DFT results

Within r2SCAN+rVV10, the reaction O-H* + Ru(dmpd)2 → O-Ru(dmpd)* + Hdmpd (Ru(dmpd)2 = bis(2,4-dimethylpentadienyl)ruthenium) on amorphous Al$_2$O$_3$ with 7.2 OH/nm² (2.22 nm² cell) (remark: one patch of a glass that a learned potential made; the slab has a lower form) is found to have a length of the new Ru-O bond in the product of 2.04 Å.